Computed values

Calculations on Ba4Al6O12S in I-43m with MACE-MPA-0 (machine-learned potential) yield a longitudinal wave velocity of the polycrystalline aggregate of 5.725 km s⁻¹, an isotropic aggregate VS of 3.125 km s⁻¹ and an elastic Debye temperature θD of 386.6 K.
With DFT (r2SCAN), we obtain for FeIrSr in Imma, no. 74 a longitudinal wave velocity of the polycrystalline aggregate of 4.011 km s⁻¹, an isotropic aggregate VS of 2.027 km s⁻¹ and an elastic Debye temperature θD of 254.4 K.